According to r²SCAN, MgHgZn$_{2}$S$_{4}$ [P3m1, trigonal] has a hole effective mass (harmonic mean over directions) of 0.506 m_0. According to optB88-vdW, MgTiIrZn [F$\bar{4}$3m, cubic] has a formation energy from the elements of -0.5 eV per atom. At the PBEsol level, Ga$_{2}$Al$_{2}$NSb$_{3}$ [Cm, monoclinic] shows a softest optical mode frequency at q = 0 (negative if unstable) of 41.78 1/cm. According to PBEsol, CdZn$_{4}$STe$_{4}$ [I$\bar{4}$, tetragonal] (remark: without LO-TO splitting) has an ω$_{max}$(Γ) of 283 1/cm.